Calculated properties

CrTaP (space group Pnma, No. 62) / DFT (r2SCAN) / field gradient Vzz (Ta) -8.42 ×10²¹ V/m² / field gradient's asymmetry (Ta) 0.44 / quadrupole coupling size (Ta) 646 MHz / highest NQR line (Ta) 136 MHz / field gradient Vzz (Cr) 1.86 ×10²¹ V/m² / field gradient's asymmetry (Cr) 0.04
Zn2Ni15Y2 (space group R-3m, No. 166) / DFT (r2SCAN) / field gradient Vzz (Y) 5.09 ×10²¹ V/m² / field gradient's asymmetry (Y) 0.00 / field gradient Vzz (Zn) 3.88 ×10²¹ V/m² / field gradient's asymmetry (Zn) 0.00 / quadrupole coupling size (Zn) 11.4 MHz / highest NQR line (Zn) 3.43 MHz
Mo2CuSbO8 (space group C2/c, No. 15) / DFT (r2SCAN) / field gradient Vzz (Cu) -2.28 ×10²¹ V/m² / field gradient's asymmetry (Cu) 0.82 / quadrupole coupling size (Cu) 12.1 MHz / highest NQR line (Cu) 6.71 MHz / field gradient Vzz (Mo) -9.80 ×10²¹ V/m² / field gradient's asymmetry (Mo) 0.69
Nb5ScC5 (space group C2/m, No. 12) / DFT (r2SCAN) / field gradient Vzz (Sc) 0.67 ×10²¹ V/m² / field gradient's asymmetry (Sc) 0.01 / quadrupole coupling size (Sc) 3.57 MHz / highest NQR line (Sc) 0.765 MHz
PbTlLiF6 (space group P312, No. 149) / DFT (r2SCAN) / field gradient Vzz (Pb) -4.76 ×10²¹ V/m² / field gradient's asymmetry (Pb) 0.00 / field gradient Vzz (F) 8.97 ×10²¹ V/m² / field gradient's asymmetry (F) 0.47
Rb2KWCl8 (space group P-1) / r2SCAN+U+rVV10 / field gradient Vzz (Rb) 3.21 ×10²¹ V/m² / field gradient's asymmetry (Rb) 0.30 / quadrupole coupling size (Rb) 10.3 MHz / highest NQR line (Rb) 5.25 MHz / field gradient Vzz (K) -4.43 ×10²¹ V/m² / field gradient's asymmetry (K) 0.46
ordered NiRhAs0.5P0.5 (space group P4mm, No. 99) / DFT (r2SCAN) / field gradient Vzz (Ni) -1.49 ×10²¹ V/m² / field gradient's asymmetry (Ni) 0.50 / quadrupole coupling size (Ni) 5.83 MHz / highest NQR line (Ni) 3.03 MHz / field gradient Vzz (As) -4.31 ×10²¹ V/m² / field gradient's asymmetry (As) 0.00
InMg4La15 (space group P4/mmm, No. 123) / DFT (r2SCAN) / field gradient Vzz (In) -0.02 ×10²¹ V/m²
C3H6ClNO (space group P21/c, No. 14) / r2SCAN+rVV10 / field gradient Vzz (O) -12.7 ×10²¹ V/m² / field gradient's asymmetry (O) 0.63 / quadrupole coupling size (O) 7.89 MHz / highest NQR line (O) 2.22 MHz / field gradient Vzz (N) -5.14 ×10²¹ V/m² / field gradient's asymmetry (N) 0.42
Pt2MgP (space group Pnma, No. 62) / DFT (r2SCAN) / field gradient Vzz (Mg) 1.47 ×10²¹ V/m² / field gradient's asymmetry (Mg) 0.08 / quadrupole coupling size (Mg) 7.09 MHz / highest NQR line (Mg) 2.12 MHz / field gradient Vzz (P) 3.37 ×10²¹ V/m² / field gradient's asymmetry (P) 0.90
SrAuSb (space group P63/mmc) / r2SCAN+rVV10 / field gradient Vzz (Sr) 0.19 ×10²¹ V/m² / field gradient's asymmetry (Sr) 0.00 / quadrupole coupling size (Sr) 1.41 MHz / highest NQR line (Sr) 0.236 MHz / field gradient Vzz (Sb) -23.0 ×10²¹ V/m² / field gradient's asymmetry (Sb) 0.00
Ni2ThSi2 (space group I4/mmm, No. 139) / DFT (r2SCAN) / field gradient Vzz (Th) -2.48 ×10²¹ V/m² / field gradient's asymmetry (Th) 0.00 / quadrupole coupling size (Th) 186 MHz / highest NQR line (Th) 55.9 MHz / field gradient Vzz (Ni) 0.16 ×10²¹ V/m² / field gradient's asymmetry (Ni) 0.00
BaFe(PO4)F2 (space group P21/c) / r2SCAN+U / field gradient Vzz (Ba) 7.21 ×10²¹ V/m² / field gradient's asymmetry (Ba) 0.75 / quadrupole coupling size (Ba) 41.1 MHz / highest NQR line (Ba) 22.4 MHz / field gradient Vzz (P) -2.24 ×10²¹ V/m² / field gradient's asymmetry (P) 0.73
Ba2SmSbO6 (space group Fm-3m) / DFT (r2SCAN) / field gradient Vzz (Ba) 0.00 ×10²¹ V/m² / field gradient Vzz (Sm) 0.00 ×10²¹ V/m² / field gradient Vzz (Sb) 0.00 ×10²¹ V/m² / field gradient Vzz (O) 5.98 ×10²¹ V/m² / field gradient's asymmetry (O) 0.00 / quadrupole coupling size (O) 3.70 MHz
Ag2PSe4 (space group Cmcm, No. 63) / DFT (r2SCAN) / field gradient Vzz (Ag) -5.17 ×10²¹ V/m² / field gradient's asymmetry (Ag) 0.38 / field gradient Vzz (P) -2.22 ×10²¹ V/m² / field gradient's asymmetry (P) 0.56
Au9Pt2Pd (space group P4/mmm, No. 123) / DFT (r2SCAN) / field gradient Vzz (Pd) 0.02 ×10²¹ V/m²